rev-vdW-DF2 predicts that BiCdClO2 in No. 99 has an isolated-layer ionization energy IE (work function if metallic) of 5.55 eV, a vacuum-level shift from one side of a freestanding layer to the other of 5.20 eV, a theoretical band gap shift of the free-standing single layer relative to the bulk of -1.51 eV, a net magnetic moment per unit area of a freestanding monolayer of 0.6 μB per nm² and an E_exfol of 104.2 meV/Å².

vdW-DF3-opt2 predicts that S2SeTeW2 in No. 31 has a V/N of 20.2 Å³ per atom.

GGA-PBE gives K2SnF6 in P42/mnm a V/N of 20.1 Å³ per atom.

r²SCAN gives In3MgNi2Sn2 in No. 38 (spin-restricted) a shear modulus μ of 30 GPa and a Young's modulus of elasticity of 79 GPa.

HSE predicts that La2Mn2O7Si in No. 113 has a theoretical smallest valence-to-conduction band separation at the same k-point of 4.00 eV and a volumetric mass density of 5.10 g/cm^3.

rev-vdW-DF2 gives AsF3 in No. 160 a crystal lattice energy of 45.4 kJ/mol.

r²SCAN predicts that AsLi3Mn2Sn in No. 129 has a volumetric mass density of 4.33 g/cm^3, an energy above the convex hull of competing phases of 23 meV/atom and an atomization energy per atom of 2.95 eV atom⁻¹.

HSE predicts that HgO6Ta2 in No. 162 has a V/N of 13.2 Å³ per atom.